Simulation summary

ωB97M-V//ωB97X-D3(BJ) predicts that the gas-phase dissociation AlCl(NH3)⁻ (in loosely held pieces) → Al(NH3)⁻ (as loosely held pieces) + Cl (remark: not checked against measurements; the ion is at best metastable; a dipole-bound anion wouldn't show in this basis) has a dissociation energy at 0 K of 5.01 eV.

ωB97M-V//ωB97X-D3(BJ) gives the gas-phase dissociation SiCl2(NHMe2)⁺ → SiCl(NHMe2)⁺ + Cl (remark: not checked against measurements) a dissociation energy at 0 K of 2.76 eV.

ωB97M-V//ωB97X-D3(BJ) gives the gas-phase dissociation Hf(NMe2)⁺ → Hf + NMe2⁺ (remark: not checked against measurements; an atom's spin-orbit lowering may be too small; a ground state's spin is unsure; the ion is taken intact, though it has a lower isomer) a dissociation energy at 0 K of 6.80 eV.

ωB97M-V//ωB97X-D3(BJ) gives the gas-phase dissociation ZrCl2(OiPr)⁺ → ZrCl(OiPr) + Cl⁺ (remark: not checked against measurements; a ground state's spin is unsure) a dissociation energy at 0 K of 11.41 eV.

ωB97M-V//ωB97X-D3(BJ) predicts that the gas-phase dissociation B(CH2tBu)Cl2⁺ → B(CH2tBu)Cl + Cl⁺ (remark: not checked against measurements) has a dissociation energy at 0 K of 8.33 eV.

ωB97M-V//ωB97X-D3(BJ) predicts that the gas-phase dissociation Mo(NtBu)2Cl⁺ → Mo(NtBu)2 + Cl⁺ (remark: not checked against measurements; a ground state's spin is unsure) has a dissociation energy at 0 K of 10.36 eV.

ωB97M-V//ωB97X-D3(BJ) gives the gas-phase dissociation BCl(NH2)2⁺ → B(NH2)2 + Cl⁺ (remark: not checked against measurements) a dissociation energy at 0 K of 8.75 eV.

ωB97M-V//ωB97X-D3(BJ) predicts that the gas-phase dissociation SnMe3Br⁻ → SnMe3 + Br⁻ (remark: not checked against measurements) has a dissociation energy at 0 K of 0.74 eV.

ωB97M-V//ωB97X-D3(BJ) predicts that the gas-phase dissociation GaMe2(CH2SiMe3)⁺ → GaMe2 + CH2SiMe3⁺ (rearranged) (remark: not checked against measurements) has a dissociation energy at 0 K of 1.51 eV.

ωB97M-V//ωB97X-D3(BJ) gives the gas-phase dissociation SiMe2(NEt2)⁺ → SiMe2⁺ + NEt2 (remark: not checked against measurements) a dissociation energy at 0 K of 5.29 eV.

ωB97M-V//ωB97X-D3(BJ) gives anion fragmentation (NbO₂(OH)⁻ → NbO₂ + OH⁻, gas phase) (remark: not checked against measurements) a dissociation energy at 0 K of 5.30 eV.

ωB97M-V//ωB97X-D3(BJ) gives the gas-phase dissociation InHEt⁻ → InEt⁻ + H (remark: not checked against measurements) a dissociation energy at 0 K of 2.60 eV.

ωB97M-V//ωB97X-D3(BJ) gives the gas-phase dissociation N2H4⁺ → N2H3 + H⁺ (parent molecule: hydrazine) (remark: not checked against measurements) a dissociation energy at 0 K of 9.02 eV.

ωB97M-V//ωB97X-D3(BJ) predicts that the gas-phase dissociation Ir(allyl)(CO)⁺ → Ir(allyl)⁺ + CO (remark: not checked against measurements) has a dissociation energy at 0 K of 2.02 eV.

ωB97M-V//ωB97X-D3(BJ) predicts that the gas-phase dissociation FeCp(SiH3)(CO)2⁺ → Fe(SiH3)(CO)2 + Cp⁺ (remark: not checked against measurements; the double hybrid and the other functionals disagree; a ground state's spin is unsure) has a dissociation energy at 0 K of 5.09 eV.

ωB97M-V//ωB97X-D3(BJ) gives the gas-phase dissociation GaMe3(SMe2)⁻ (in loosely held pieces) → GaMe2(SMe2) + CH3⁻ (remark: not checked against measurements) a dissociation energy at 0 K of 3.34 eV.

ωB97M-V//ωB97X-D3(BJ) predicts that the dissociation of CrOF₄⁻ into CrF₄⁻ and O in the gas phase (remark: not checked against measurements; far from the other functionals) has a dissociation energy at 0 K of 3.35 eV.

ωB97M-V//ωB97X-D3(BJ) gives the gas-phase dissociation BCl2(Me-amd)⁻ → BCl(Me-amd) + Cl⁻ (Me-amd: N,N'-dimethylacetamidinato) (remark: not checked against measurements) a dissociation energy at 0 K of 1.01 eV.

ωB97M-V//ωB97X-D3(BJ) predicts that the unimolecular decomposition GeH₂(CO)⁻ → CO + GeH₂⁻ in vacuum (remark: not checked against measurements) has a dissociation energy at 0 K of 0.17 eV.

ωB97M-V//ωB97X-D3(BJ) gives the gas-phase dissociation MoCpCl(CO)2⁻ → MoCl(CO)2 + Cp⁻ (remark: not checked against measurements; a ground state's spin is unsure) a dissociation energy at 0 K of 4.31 eV.

ωB97M-V//ωB97X-D3(BJ) gives gas-phase fragmentation of the TaF₃(OH)⁻ anion to F⁻ and neutral TaF₂(OH) (remark: not checked against measurements) a dissociation energy at 0 K of 3.88 eV.

ωB97M-V//ωB97X-D3(BJ) predicts that the gas-phase dissociation Ag(Me-amd)⁺ → Ag + Me-amd⁺ (rearranged) (Me-amd: N,N'-dimethylacetamidinato) (remark: not checked against measurements) has a dissociation energy at 0 K of 3.61 eV.

ωB97M-V//ωB97X-D3(BJ) predicts that the gas-phase dissociation InMe2(GeH3)⁻ → InMe(GeH3) + CH3⁻ (remark: not checked against measurements) has a dissociation energy at 0 K of 3.35 eV.

ωB97M-V//ωB97X-D3(BJ) gives the gas-phase dissociation BMeI⁺ → BMe + I⁺ (remark: not checked against measurements) a dissociation energy at 0 K of 6.19 eV.